Simulation summary

compound	space group	theory	result
As<sub>4</sub>MnO<sub>7</sub>	P1	r²SCAN+U	largest local moment 4.07 Bohr magnetons; saturation magnetization 0.00 T; magnetic energy difference ΔE = E<sub>other</sub> − E<sub>FM</sub> (lowest-energy other order) -50 meV per magnetic atom
As<sub>4</sub>Ni<sub>3</sub>RhSe<sub>4</sub>	P1	DFT-r2SCAN	largest local moment 0.61 Bohr magnetons; saturation magnetization 0.00 T; abs(P(E<sub>F</sub>)) 0.00 %; magnetic energy difference ΔE = E<sub>other</sub> − E<sub>FM</sub> (lowest-energy other order) -8 meV per magnetic atom